Computed values

Formula	System	Theory	Remark	Fermi level above the 4H-SiC VBM at which charge states 0 and -1 have equal formation energy [eV]
substitutional carbon defect (C_Si) near the SiO2-on-SiC interface (4H polytype, (11-20) plane)	2.1 Å into the amorphous SiO2 from interface 2, at a site bonded to 4 O	DFT (r2SCAN)	one site in one model; includes a wider rearrangement of the stack; involves a charge that breaks a bond of the interface's own; the same calculation in HSE06 missed its lab check	0.96